When ScFe2CoC (P4/mmm) is calculated with HSE, the E_form is -0.08 eV atom⁻¹. We ran r²SCAN on Ba4TeSI2 (P-1) and found that its E_form is -1.97 eV atom⁻¹. We ran GGA-PBEsol on NaAg3HfTe4 (P-43m) and found that its E_form is -0.44 eV atom⁻¹. When In3Ga4BP8 (P3m1) is calculated with GGA-PBEsol, the E_form is -0.16 eV atom⁻¹.